Computed values

Nb2RuMo4 [R3m] by DFT (PBEsol) (remark: without LO-TO splitting) => highest Γ-point phonon frequency 236 cm⁻¹
InGa3Te2Se2 [R3m, No. 160], +1% isotropic strain within the (0001) plane by rVV10 => V/N 30.1 Å^3/atom
In2GaAlSbP3 [Pm, No. 6] by PET-OMAD-S (machine-learned potential) => bulk modulus B0 64 GPa
CuAuZnGeS4 [I-4, No. 82] by DFT (PBEsol) (remark: doubtful: the cell and its end members may not have kept one structure) => ΔH_mix relative to Cu2ZnGeS4 (I-4) and Au2ZnGeS4 (I-4) 10.16 meV atom⁻¹
SrAuCuSi2 [I-4m2, No. 119] by HSE06 hybrid DFT => electronic density of states near the Fermi level (within about 0.2 eV) 0.264 states/eV per atom, VRH shear modulus G 52.52 GPa, VRH Young's modulus 132.1 GPa, elastic constant C11 159.9 GPa, elastic constant C12 31.16 GPa, elastic constant C13 68.76 GPa
MoRu3RhAl3 [Amm2, No. 38] by MACE-MPA-0 (machine-learned potential) => bulk modulus B0 235 GPa
NbVO5 [Ama2, No. 40] by DFT-LDA => CBM effective mass 0.76 m_0
KS8 [I-4m2, No. 119] by DFT-LDA => V/N 25.6 Å^3/atom
Zr2VN [Immm] by LAK => electronic density of states near the Fermi level (within about 0.2 eV) 0.927 states/eV per atom, average vF 2.255 10⁵ m/s
SiGeN2O [P1], +1.5% biaxial strain in the (001) plane by HSE06 hybrid DFT (remark: without LO-TO splitting) => highest Γ-point phonon frequency 965 cm⁻¹
In3Al2P2As3 [R3m, No. 160] by HSE06 hybrid DFT => calculated band gap 1.40 eV
MgCu2SiTe4 [I-42m] by PET-OMAD-S (machine-learned potential) => bulk modulus B0 51 GPa
NaBaAgHfSe4 [I-4, No. 82] by optB88-vdW (remark: doubtful: it includes the strain energy of another functional's geometry) => E_f -1.25 eV/atom
TiSnS4 [P3m1, No. 156] by HISS => calculated minimum direct energy gap 1.849 eV
Sr2Mg2Ag2Si3Ge [C2, No. 5] by r2SCAN meta-GGA (remark: without LO-TO splitting) => highest Γ-point phonon frequency 406 cm⁻¹
VNbWC3 [I4mm], +1% uniaxial strain along [100] by r2SCAN meta-GGA (remark: without LO-TO splitting) => highest Γ-point phonon frequency 754 cm⁻¹
Zn4SnS5 [I4/mmm, No. 139] by PET-OMAD-S (machine-learned potential) => E_f -0.49 eV/atom
Mo3Rh2Pt [P3m1, No. 156] by mBEEF => electronic density of states near the Fermi level (within about 0.2 eV) 1.003 states/eV per atom
Na2SrSnBr6 [R3, No. 146] by DFT (PBEsol) (remark: doubtful: two programs disagree under PBEsol) => mh* (harmonic average over directions) 4.512 m_0
alpha-selenium dioxide by rVV10 => E_f -0.77 eV/atom; vs experimental value: formation enthalpy = -231 kJ/mol (298 K)
Al2InGaPSb3 [Amm2, No. 38] by r2SCAN meta-GGA => calculated band gap 0.00 eV
Ca2HfZrP4 [P2/m, No. 10] by DFT (PBEsol) => V/N 20.3 Å^3/atom
InSbS4 [P2/m, No. 10] by rVV10 => bulk modulus B0 37 GPa
Na3ClBr2 [P-3m1, No. 164] by HSE06 hybrid DFT => calculated minimum direct energy gap 5.403 eV